First-principles data

When Feᵢ in AlSb is calculated with HSE06 (remark: a lower state may be missing; a charge may not be stable; this method missed its lab check), the lowest stable charge state is -1 e.
We ran PBEsol (partly with r²SCAN force constants) + T-matrix and Boltzmann transport on As_C in cubic diamond (C) (q = +1, defect density 1×10²⁰ cm⁻³, without phonon-carrier scattering) (remark: the same calculation in r2SCAN missed its lab check on dopants that give free carriers; from a small supercell, whose images affect the defect strongly) and found that its mean rate of pure mass-difference scattering of phonons by defects at 4 THz is 1.8 ns⁻¹, its mean rate of pure mass-difference scattering of phonons by defects at 6 THz is 16 ns⁻¹, its mean rate of pure mass-difference scattering of phonons by defects at 8 THz is 180 ns⁻¹, its mean rate of pure mass-difference scattering of phonons by defects at 12 THz is 190 ns⁻¹, its mean rate of pure mass-difference scattering of phonons by defects at 16 THz is 70 ns⁻¹ and its mean rate of pure mass-difference scattering of phonons by defects at 24 THz is 78 ns⁻¹.
When a slab model of the antipolar orthorhombic Pbca Hf₀.₅Zr₀.₅O₂ (100) surface (free-standing, 6 cation layers) (indexed with a = 10.0 Å, b = 5.2 Å, c = 5.1 Å, alternating Hf/Zr layers, coverage of 1 H₂O per 27 Å² surface cell on each side) is calculated with LDA on r²SCAN+rVV10 geometries (remark: not checked against measurements), the E − E_ref (ref.: bulk monoclinic P21/c with isolated H₂O at 0 K) is 221.6 meV per cation and the ΔE_bulk of the parent phase relative to the m-phase (P21/c) is 26.8 meV per cation.
When Te_O in alpha-quartz SiO₂ in P3₂21 (total spin moment of 1 μB in the +1 charge state and 0 μB in the 0 charge state) is calculated with HISS (remark: such values missed their lab check), the FWHM at 0 K of the luminescence from electron capture by a centre of charge +1 is 0.60 eV and the FWHM at 0 K of the luminescence from hole capture by a centre of charge 0 is 0.59 eV.
We ran ωB97X-D3(BJ) on the reactant complex of the gas-phase abstraction CuCl + SiH3 → Cu + SiH3Cl (doublet state) and found that its entropy difference ΔS vs. free reactants (298 K, 1 bar) is -118.8 J/(mol K), its additional inter-reactant Cu–Si bond distance is 2.31 Å, its Mayer bond order for the additional inter-reactant Cu-Si bond is 0.79, its Hirshfeld group charge Q of the atoms originating from the first reactant is 0.01 e and its net spin population (α − β) on the first reactant moiety is 0.59.
When the gas-phase reaction MnCp(CO)3 → MnCp(CO)2 + CO is calculated with a collision-limit estimate on ωB97M(2)//PBE0-D3(BJ) (remark: not checked against measurements; far from the other functionals; a ground state's spin is unsure), the log10 k_∞ (s⁻¹), upper bound, 200 °C is -15.5, the log10 k_∞ (s⁻¹), upper bound, 300 °C is -9.6 and the log10 k_∞ (s⁻¹), upper bound, 400 °C is -5.4.
We ran rev-vdW-DF2//r²SCAN+rVV10 on (cyclopentadienyl)tris(dimethylamido)hafnium adsorbed on a full inhibitor layer of benzenethiol (bound by PhSH + NH2* → C6H5S* + NH3; 3.4 per nm²), less one molecule per cell, on amorphous Si3N4 with 4.3 NH2 and 4.3 NH per nm² (1.16 nm² cell) (remark: not checked against measurements; one patch of a glass that a learned potential made; the slab has a lower form) and found that its adsorption energy of the intact molecule, negative when bound is -0.78 eV.
When the reaction Hf(NMe2)4 → C8H23HfN4* + H* (by C-H scission; Hf(NMe2)4 = tetrakis(dimethylamido)hafnium) at a full inhibitor layer of hexamethyldisilazane (bound by SiMe3(NHSiMe3) → Si2C6H18N* + ½ H2; 1.9 per nm²) on clean Ru(0001) (1.57 nm² surface unit cell) is calculated with r²SCAN+rVV10 (remark: not checked against measurements; other bonds change too), the ΔE_TS (vs. separated reactants) is -0.10 eV, the E_TS − E_IS, with the adsorbed state as initial state (IS) is 0.60 eV, the ΔE_TS = E_TS(with inhibitor) − E_TS(without inhibitor), best site on each surface is 3.47 eV and the E(adsorbed products) − E(separated reactants) is -1.09 eV.
We ran optB88-vdW//rev-vdW-DF2 on the dissociation of adsorbed CH₃CH₂CH₂CH₃ into adsorbed CH₃CH₂CH₂CH₂ and H on Rh(111) (remark: not checked against measurements) and found that its reaction energy with each species adsorbed separately is 0.15 eV.
We ran r²SCAN-D4/SMD//B3LYP-D4 with no outer waters on the aqueous one-electron redox couple [WO₂(OH)(H₂O)₃]⁺, H⁺/[WO(OH)₂(H₂O)₃]⁺ (remark: the same calculation in ωB97M-V/SMD missed its lab check; the method's mean absolute error on like measurements is 0.26 V) and found that its standard reduction potential vs. SHE is -0.58 V.
When oxygen vacancy near the a-Al₂O₃/a-InGaZnO₄ interface (1.4 Å into the amorphous Al2O3 from interface 2, total charge +1, reaction: H in the O vacancy → the vacancy + H on a nearby anion) is calculated with HSE06 (remark: one path at one site in one model; may include a change elsewhere in the stack; more than one step, with one saddle converged; not checked against measurements), the forward energy barrier is 2.30 eV.
We ran DD-PBE0 on HSE06 geometries on Oᵢ-Va_Si in Si (charge +1, spin 1/2, about C2v symmetry, nucleus: Si with 4 Si at 2.35 to 2.38 Å, 3.63 Å from the atom with the most spin, mean of 2 alike) and found that its site spin magnetisation (Voronoi-cell integration) is 0.016 electrons.